We ran DD-PBE0 on HSE06 geometries on Cl on C's site next to interstitial H in 4H-SiC (P63mc) (4H polytype, charge -1, spin 1/2, on the hexagonal site of C, about C1 symmetry, nucleus: Si with 4 C at 1.89 to 1.91 Å and 1 Si at 2.64 Å, 2.64 Å from the atom with the most spin) and found that its net spin on the atom (in its Voronoi cell) is 0.060 electrons.